DFT results

1. Ti2PtPdSi2 (Pmn21), +3% biaxial strain in the (100) plane: hybrid DFT (HSE06) computed energy gap 0.00 eV
2. TiAl3-type VPd3: DFT-PBEsol D(E) averaged from about 0.2 eV below to about 0.2 eV above E_F 0.833 states/eV per atom, mean carrier speed at the Fermi energy 2.906 10⁵ m/s, spin polarization near E_F 20.10 %, maximum atom-resolved spin moment 0.321 μ_B